Simulation summary

Calculations on Ba2AsBr [R-3m] with r2SCAN+rVV10 yield an effective hole mass parallel to the ab plane of 2.4 m0 and a c-axis hole effective mass of 8.5 m0.
With r2SCAN+U shifted to the HSE06 gap, we obtain for MnZnSi$_{4}$O$_{10}$ [#130] an ordinary-ray index of refraction at a wavelength of 589 nm of 1.64 and a refractive index for 589 nm light polarised parallel to the c-axis of 1.63.
With r2SCAN+U, we obtain for YbCoB5O10 [P2_1/c] a 2p orbital population per B atom (occupied states) of 1.1, a barycentre of the filled part of the B 2p band referenced to the valence band edge E$_{v}$ of -5.75 eV, a 2p orbital population per O atom (occupied states) of 4.9 and a barycentre of the filled part of the O 2p band referenced to the valence band edge E$_{v}$ of -3.61 eV.
Calculations on Y2WO6 [P212121] with r2SCAN yield a r2SCAN band gap before spin-orbit correction of 3.91 eV.
Calculations on Fe$_{2}$TlCsCl$_{8}$ [#12] with r2SCAN+U+rVV10 yield a ⟨q$_{Bader}$⟩(Cs) of 0.90 e, a ⟨q$_{Bader}$⟩(Tl) of 0.81 e, a ⟨q$_{Bader}$⟩(Fe) of 1.61 e and a ⟨q$_{Bader}$⟩(Cl) of -0.62 e.
With r2SCAN, we obtain for the 99Ru Mössbauer spectrum of Al$_{6}$RhRu$_{5}$ [#65] a ⟨δ⟩ relative to Ru metal of -0.40 mm/s.
Calculations on YTiIr2 [Fm-3m] with r2SCAN yield a wavelength of the dip in reflectivity of 480 nm and a R at the reflectance dip of 40 %.
Calculations on Zn$_{2}$Pt$_{4}$MgGe [#123] with r2SCAN yield an ε″ (interband, 3 eV) of 13 and an ε″ (interband, 5 eV) of 6.7.
Calculations on Zr$_{7}$Hf$_{2}$ [#189] with r2SCAN yield a L* value of 82, an a* value of 0.00, a b* (CIELAB color) of -1 and a C*$_{ab}$ of 1.
Calculations on Al$_{4}$Ti$_{8}$C$_{3}$O [#164] with r2SCAN yield a Bader volume averaged over Ti sites of 10.3 Å3, a Bader volume averaged over Al sites of 21.7 Å3, a Bader volume averaged over C sites of 12.7 Å3 and a Bader volume averaged over O sites of 10.4 Å3.
With HSE06, we obtain for ScTe [#187] a magnitude of the largest Sc magnetic moment within atomic spheres of 0.48 Bohr magnetons.
Calculations on CaScSb [P4/nmm] with r2SCAN+rVV10 yield an E$_{form}$ of -0.97 eV per atom.
With r2SCAN, we obtain for Ni$_{2}$Zr$_{3}$Si$_{3}$ [#63] a C$_{abs}$/V of a small sphere in water (400–700 nm) of 13 μm²/μm³ and a C$_{abs}$/V of a small sphere in water (700–1350 nm) of 5.2 μm²/μm³.
With r2SCAN+rVV10, we obtain for Rb6Pd3Br4Cl8 [Amm2] a conduction-band density-of-states effective mass of 1.6 m0, an effective density of states at the conduction band edge at 300 K of 5.3e+19 cm⁻³, a spacing of the two lowest CBs of 0.19 eV, a hole eff. mass of 5.8 m0, a density-of-states mass m$_{d}$* for holes of 5.6 m0 and an effective density of states for holes at T = 300 K of 3.3e+20 cm⁻³.
With r2SCAN, we obtain for Ta$_{2}$Sr$_{2}$O$_{5}$N [#123] an ε″ (interband, 3 eV) of 0.70 and an ε″ (interband, 5 eV) of 3.6.
Calculations on IrRuNiBa$_{3}$O$_{9}$ [#164] with r2SCAN+U yield a PDOS(E$_{F}$) of barium 5d orbitals per eV per atom of Ba of 0.063, a PDOS(E$_{F}$) of nickel 3d orbitals per eV per atom of Ni of 0.095, a PDOS(E$_{F}$) of ruthenium 4d orbitals per eV per atom of Ru of 0.13, a PDOS(E$_{F}$) of iridium 5d orbitals per eV per atom of Ir of 2.29 and a PDOS(E$_{F}$) of oxygen 2p orbitals per eV per atom of O of 0.23.